First-principles data

Task: estimate the HSE06 ΔSCF on r²SCAN geometries result for Os incorporated on the Ga sublattice (Os_{Ga}) in zincblende AsGa (F-43m) (charge +1, atom: As with 1 Os at 2.37 Å and 3 Ga at 2.50 Å, 2.4 Å from the defect) (remark: such values missed their lab check; one k-point can split like atoms by about 0.3 eV).
Answer: ΔEB(As 3d) relative to the perfect crystal 0.41 eV